DFT results

Sr2PdPt (R3m)
functional: WC
Debye temperature derived from elastic moduli: 125.9 K

CaP2N4 (Cc)
functional: PBEsol
Debye temperature derived from elastic moduli: 659.2 K

ZrV2C2 (Immm)
functional: HSE06
Debye temperature derived from elastic moduli: 730.1 K

ordered Cs0.5Na0.5ZnP (P-3m1)
functional: PBEsol
Debye temperature derived from elastic moduli: 301.7 K